Computed values

Compound  Space group  System  Theory  Remark  Result
CaCd2P2  P-3m1  -2% biaxial strain in the (0001) plane  PET-OMat-S (machine-learned potential)  -  elastic strain energy 7.669 meV atom⁻¹; direction-averaged in-plane stress σ_ip (positive for tension) -2.818 GPa
β-gallium(III) oxide  -  under biaxial strain of +1% in the (001) plane  DFT (PBE)  -  elastic strain energy 1.957 meV atom⁻¹; direction-averaged in-plane stress σ_ip (positive for tension) 3.118 GPa
AlGa5Se6  -  freestanding sheet, in-plane ε_xx = ε_yy = -0.75%  DFT (PBE)  -  elastic strain energy 1.223 meV atom⁻¹; mean in-plane 2D stress (positive = tensile) -0.681 N/m
orthorhombic LiPt4Au2Cd  Pmmm, orthorhombic  under biaxial strain of +2.4% in the (001) plane  DFT-LDA  doubtful  elastic strain energy 10.56 meV atom⁻¹